Within PET-OMat-S (machine-learned potential), FeCaSb2 (P4/nmm) (at 3 GPa) is found to have a volume of 22 A^3/atom.